First-principles data

Task: estimate the VASP (PBEsol) result for CuGaSe2, doped with 10^19 cm⁻³ Mg and 10^18.8 cm⁻³ Cl, grown at 400 °C with anion share 0.4 and copper share 0.1.
Answer: supersaturation 0.672 eV

Task: estimate the HSE06 defect and phase energies in mass action result for GaSe doped to 10^18.5 cm⁻³ with cadmium and grown at 900 °C with the anion chemical potential a fraction 1 of the way from the anion-poor to the anion-rich limit.
Answer: supersaturation 0.436 eV